Computed values

DFT (r2SCAN) run on amorphous InGaZnO4 of low density (5.24 g/cm³), O vacancy (charge +1; the missing O was bonded to 1 Ga and 2 Zn; nearest metals Ga at 1.8 Å, Zn at 2.0 Å, Zn at 2.2 Å, Zn at 3.0 Å and Ga at 3.6 Å) (remark: not checked against measurements; a learned potential made the glass; this form is never the stable one in HSE06) finished: standard deviation of the full EPR spectrum due to In, Ga and H hyperfine splittings = 54.6 mT, standard deviation of the full EPR spectrum due to In, Ga and H hyperfine splittings excluding the largest-contributing nucleus = 9.3 mT, spin participation ratio (as a fraction of a cell of about 170 atoms) = 0.044